La3HfSc2Ga6 (#65) by HISS (remark: doubtful: the cell and its end members may not have kept one structure) → mixing enthalpy with respect to P4/mmm LaScGa2 and P4/mmm LaHfGa2 -2.311 meV per atom